Computed values

Within r²SCAN (on a learned potential's structures, which DFT didn't relax again where its forces were small, with any size correction from that potential's own relaxations), Ti3NbC2 in R-3m (ion: H, by: interstitial, directions: 1) is found to have a lowest energy barrier for long-range migration of interstitial H of 0.56 eV.
FeO in C2/c was studied in r²SCAN+U (on a learned potential's structures, which DFT didn't relax again where its forces were small, with any size correction from that potential's own relaxations), where its lowest energy barrier for long-range migration of interstitial H equals 0.397 eV.
wakefieldite (YVO4) (ion: H, by: interstitial, directions: 1) was studied in r²SCAN (on a learned potential's structures, which DFT didn't relax again where its forces were small, with any size correction from that potential's own relaxations), where its lowest energy barrier for long-range migration of interstitial H equals 0.425 eV.
Within r²SCAN (on a learned potential's structures, which DFT didn't relax again where its forces were small, with any size correction from that potential's own relaxations), ZrGe2O6 in P-31m is found to have a lowest energy barrier for long-range migration of interstitial H of 1.401 eV.